First-principles data

ωB97X-D3(BJ) predicts that the homogeneous gas-phase silylation step ReF$_{6}$ + SiHCl$_{3}$ → Re(SiCl$_{3}$)F$_{5}$ + HF has a distance between the newly bonded Re and Si atoms in the first product of 2.50 Å, a Mayer bond order of the new Re-Si bond in the first product of 0.88, a charge on Re in the first product from Hirshfeld population analysis of 0.72 e, a newly formed H–F bond distance in product 2 of 0.93 Å and a MBO of the newly formed H–F bond in product 2 of 0.97.